- W2Mo3S9Se, sheet: HISS (remark: doubtful) conduction band minimum below the vacuum level 4.02 eV
- LaCu2InO4 (lanthanum copper indium oxide) (space group P-3m1), (11-20) slab, t_film = 5.4 Å: PBEsol conduction band minimum below the vacuum level 3.60 eV
- Li-Ac-Bi compound Li3AcBi2 (space group P-3m1), (11-20) slab, t_film = 9.5 Å: PBEsol conduction band minimum below the vacuum level 3.05 eV
- Cs2TeI4 (space group I4/mmm), (101) slab, t_film = 12.9 Å: HSE06 conduction band minimum below the vacuum level 2.98 eV
- Cu2TeBr6 (space group R-3), ultrathin sheet, thickness of 2 layers: HISS conduction band minimum below the vacuum level 4.19 eV
- PbBiO2F (space group P21/m), (001) slab, t_film = 14.4 Å: r²SCAN+rVV10 conduction band minimum below the vacuum level 2.17 eV
- NaAuSe2 (space group P21/c), (010) surface, 4.2 Å film: r2SCAN conduction band minimum below the vacuum level 3.54 eV
- Bi3InSb2Te9 (space group Cm), ultrathin sheet, 1 monolayer: HSEsol+SOC (remark: doubtful) conduction band minimum below the vacuum level 4.85 eV
- ordered Ge0.5Si0.5O2 (space group P21/c), (001) slab, t_film = 4.7 Å: HSE06@PBE conduction band minimum below the vacuum level 3.16 eV
- Mg8LaSb6 (magnesium lanthanum antimonide) (space group R-3), (11-20) slab, t_film = 8.1 Å: PBEsol conduction band minimum below the vacuum level 3.98 eV
- Ta2TiSiC4 (space group P3m1), (11-20) surface, 4.9 Å film: PBEsol conduction band minimum below the vacuum level 4.19 eV
- Ba3MgGe2 (barium magnesium germanide) (space group Ibam), (010) slab, t_film = 23.0 Å: HSE12+SOC conduction band minimum below the vacuum level 1.57 eV